Calculated properties

monoclinic ordered Zn0.25Hg0.75Se in Cm by r²SCAN -> highest zone-centre vibration of the computed cell 191.3 cm⁻¹, energy of mixing from ZnSe and HgSe in the P63mc structure 18.19 meV/atom
orthorhombic ordered Al0.5In0.5Te in I222 by PET-OMat-S (machine-learned potential) -> highest zone-centre vibration of the computed cell 286.9 cm⁻¹
orthorhombic SrSn4S5 in Immm by PBEsol -> highest zone-centre vibration of the computed cell 246.3 cm⁻¹
orthorhombic Cs3RbC4N4 in Fmm2 by HSE06 (remark: doubtful: the cell may not be fully relaxed) -> highest zone-centre vibration of the computed cell 2172 cm⁻¹